DFT results

crystal, symmetry, case, theory, remark, result
ZrSi₂, "Cmcm, no. 63", "Si-site Mg, most favorable crystallographically distinct site", PBEsol on r2SCAN geometries, not checked against measurements, heat of solution of magnesium (references: bulk Mg and bulk Si) 0.77 eV
WN, "Pm3̄m, no. 221", "Br at an interstitial site, most stable site, Br takes a site of N and pushes that atom out, Br next to 3 W and 7 N, host N/W displaced off the lattice sites, Br taken from HBr with release of H2", PBEsol on rescaled r2SCAN geometries, "not checked against measurements; the lowest interstitial has a host atom off its site, which may take a high barrier to reach; in the undisturbed crystal it would dissolve less, bind to vacancies much more strongly and perhaps move faster; the small cell strains the interstitial, raising its energy", solution energy without ZPE correction 5.39 eV; dissolution energy with r2SCAN zero-point correction 5.40 eV